Computed values

Ti4N3 (I4/mmm, No. 139), at 7.5 GPa; GGA-PBEsol; volume 10 Å³ per atom
AlAu3O6 (C2/m), +1% uniaxial strain along [010]; HSE06 (remark: doubtful: two programs disagree under PBEsol); volume 12 Å³ per atom